| Compound | Case | Functional | ω_harm (64-site cell, 1 k-point) [1/cm] |
|---|---|---|---|
| diamond cubic Si | pair made of a substitutional C atom and N in an interstitial position (C_Si–N_i), charge 0, C1 symmetry, local vibrational mode: the 3rd highest of 5, mainly a stretch of Si-C | HSE06 at r2SCAN's lattice | 688 |